DFT results

monolayer ZrS2 on a polar monolayer of α-In2Se3-type Al2Se3, 1×1 on 1×1 cells, the polar layer strained to fit, as the polar layer's dipole switches from away from ZrS2 to toward it by optB86b-vdW (remark: not checked against measurements; rough, as the gap is nearly or fully closed; sensitive to the choice of valence shells) → ΔE/A -1.51 meV/Å^2